Task: estimate the LAK on r²SCAN geometries result for a Ga atom (bonded to 5 O; 3.77 Å from the defect) at interstitial H (charge -1; as H on metal; nearest metals Zn at 1.7 Å, Zn at 1.8 Å, Ga at 3.1 Å, Zn at 3.1 Å and Ga at 3.2 Å) in amorphous indium gallium zinc oxide with an atomic ratio of In:Ga:Zn = 3:2:1 (remark: such values missed their lab check; a learned potential made the glass; usually not the lowest form at this charge).
Answer: ⁷¹Ga quadrupolar coupling constant C_Q 9.4 MHz

Task: estimate the DFT-r2SCAN result for a Ga atom (bonded to 4 O; to 6 O without the defect; 2.04 Å from the defect) at an O vacancy (charge +2; the missing O was bonded to 2 In and 1 Ga; nearest metals Ga at 2.0 Å, In at 2.5 Å, In at 3.0 Å, In at 3.2 Å and Ga at 3.4 Å) in indium gallium oxide (amorphous, 3 In per 1 Ga) (remark: such values missed their lab check; a learned potential made the glass; includes a lasting rearrangement of the glass; the sign means little, as η is near 1).
Answer: ⁷¹Ga quadrupolar coupling constant C_Q -18.6 MHz and EFG asymmetry parameter η 0.90

Task: estimate the HSE06 on r²SCAN geometries result for a Ga atom (bonded to 4 O at 1.84 to 1.90 Å) in gallium zinc oxide (amorphous, 1 Ga per 1 Zn) (defect-free quenched configuration #6) (remark: such values missed their lab check; a learned potential made the glass).
Answer: ⁷¹Ga quadrupolar coupling constant C_Q -15.4 MHz

Q: What does LAK on r²SCAN geometries give for a Ga atom (bonded to 4 O; 2.96 Å from the defect) at an O vacancy (charge +2; the missing O was bonded to 3 Ga; nearest metals Ga at 1.9 Å, Ga at 2.2 Å, Ga at 2.9 Å, Ga at 3.0 Å and Ga at 3.2 Å) in amorphous Ga2O3 (remark: such values missed their lab check; a learned potential made the glass; includes a lasting rearrangement of the glass)?
A: The ⁷¹Ga quadrupolar coupling constant C_Q is 19.0 MHz.

Task: estimate the HSE06 on r²SCAN geometries result for a Ga atom (bonded to 4 O at 1.83 to 1.85 Å) in indium gallium oxide (amorphous, 1 In per 2 Ga) (defect-free quenched configuration #6) (remark: such values missed their lab check; a learned potential made the glass).
Answer: ⁷¹Ga quadrupolar coupling constant C_Q 17.6 MHz

Q: What does DFT-r2SCAN give for a Ga atom (bonded to 4 O; 3.82 Å from the defect) at an O vacancy holding two H (charge 0; as two H on metals; the missing O was bonded to 3 Ga; nearest metals Ga at 1.7 Å, Ga at 1.9 Å, Ga at 2.3 Å, Ga at 3.3 Å and Ga at 3.4 Å) in gallium zinc oxide (amorphous, 5 Ga per 1 Zn) (remark: such values missed their lab check; a learned potential made the glass)?
A: The ⁷¹Ga quadrupolar coupling constant C_Q is 14.7 MHz and the EFG asymmetry parameter η is 0.46.

Task: estimate the DFT-r2SCAN result for a Ga atom (bonded to 4 O at 1.78 to 1.92 Å) in gallium zinc oxide (amorphous, 2 Ga per 1 Zn) (defect-free quenched configuration #6) (remark: such values missed their lab check; a learned potential made the glass).
Answer: ⁷¹Ga quadrupolar coupling constant C_Q -29.6 MHz and EFG asymmetry parameter η 0.37

Q: What does LAK on r²SCAN geometries give for a Ga atom (bonded to 5 O; 3.38 Å from the defect) at interstitial H (charge -1; as H on metal; nearest metals Ga at 1.6 Å, Ga at 2.1 Å, In at 2.9 Å, Ga at 3.0 Å and Ga at 3.0 Å) in indium gallium oxide (amorphous, 1 In per 5 Ga) (remark: such values missed their lab check; a learned potential made the glass; usually not the lowest form at this charge)?
A: The ⁷¹Ga quadrupolar coupling constant C_Q is -21.8 MHz.

Q: What does HSE06 on r²SCAN geometries give for a Ga atom (bonded to 4 O; 3.28 Å from the defect) at interstitial H (charge -1; as a hydroxyl; nearest metals In at 2.7 Å, In at 2.9 Å, Ga at 3.1 Å, Ga at 3.2 Å and In at 3.2 Å) in amorphous In-Ga-Zn oxide (In:Ga:Zn = 1:2:1) (remark: such values missed their lab check; a learned potential made the glass; metals trap two of the electrons, and in HSE06 such forms are almost never as stable as charge +1; includes a lasting rearrangement of the glass)?
A: The ⁷¹Ga quadrupolar coupling constant C_Q is 5.5 MHz.

Q: What does HSE06 on r²SCAN geometries give for a Ga atom (bonded to 4 O; 2.44 Å from the defect) at an O vacancy (charge +2; the missing O was bonded to 2 In and 1 Ga; nearest metals In at 2.0 Å, In at 2.1 Å, Ga at 2.4 Å, In at 2.9 Å and Ga at 3.4 Å) in amorphous In-Ga oxide (In:Ga = 2:1) (remark: such values missed their lab check; a learned potential made the glass; includes a lasting rearrangement of the glass)?
A: The ⁷¹Ga quadrupolar coupling constant C_Q is 18.1 MHz.

Q: What does DFT-r2SCAN give for a Ga atom (bonded to 4 O at 1.82 to 1.89 Å) in gallium zinc oxide (amorphous, 1 Ga per 2 Zn) (defect-free quenched configuration #6) (remark: such values missed their lab check; a learned potential made the glass)?
A: The ⁷¹Ga quadrupolar coupling constant C_Q is -11.2 MHz and the EFG asymmetry parameter η is 0.86.

Task: estimate the LAK on r²SCAN geometries result for a Ga atom (bonded to 5 O and 1 H; to 5 O without the defect; 2.15 Å from the defect) at an O vacancy holding two H (charge +2; as one H on metal and a hydroxyl; the missing O was bonded to 1 Ga and 3 Zn; nearest metals Zn at 1.8 Å, Zn at 1.9 Å, Ga at 2.2 Å, Zn at 2.9 Å and Ga at 3.3 Å) in amorphous indium gallium zinc oxide with an atomic ratio of In:Ga:Zn = 1:3:2 (remark: such values missed their lab check; a learned potential made the glass).
Answer: ⁷¹Ga quadrupolar coupling constant C_Q 31.6 MHz